Calculated properties

We ran HSE06 hybrid DFT on C on Si's site near the interface of nitrided SiO2 on the polar faces of 4H-SiC (1.1 Å into the 4H-SiC from interface 2, the C face, (000-1), of 4H-SiC against nitrided SiO2, at a site bonded to 2 C + 2 N) (remark: one site in one model; this method missed its lab check) and found that its transition level above valence band of 4H-SiC (-1/-2) is 2.35 eV, its transition level below conduction band of 4H-SiC (-1/-2) is 0.78 eV, its transition level above valence band of amorphous SiO2 (-1/-2) is 4.64 eV and its transition level below conduction band of amorphous SiO2 (-1/-2) is 2.84 eV.